Computed values

According to r²SCAN+rVV10, orthorhombic Ag2CsI3 (space group Pnma) has a bulk over shear modulus of 2.38, a longitudinal sound speed of 2.06 km/s, a transverse sound speed of 1.07 km/s, a mean sound speed of 1.20 km/s, a Debye temperature of 106 K and a minimum lattice thermal conductivity of 0.21 W/(m K). At the r²SCAN level, rhombohedral Zn2V5C3 (space group R-3m) shows a field gradient Vzz (Zn) of -6.13 ×10²¹ V/m², a field gradient's asymmetry (Zn) of 0.00, a quadrupole coupling size (Zn) of 18.1 MHz and a highest NQR line (Zn) of 5.43 MHz. At the r²SCAN+rVV10 level, triclinic C16H6CuN8 (space group P-1) shows an elastic constant (C44) of 6.9 GPa, an elastic constant (C55) of 6.9 GPa, an elastic constant (C66) of 9.1 GPa, an elastic constant (C14) of 0.6 GPa, an elastic constant (C15) of -1.6 GPa and an elastic constant (C16) of 1.3 GPa. At the r²SCAN level, PdPtCu4 (space group F-43m) shows an absorption of a small sphere in water (400 to 700 nm) of 15 μm²/μm³ and an absorption of a small sphere in water (700 to 1350 nm) of 5.1 μm²/μm³.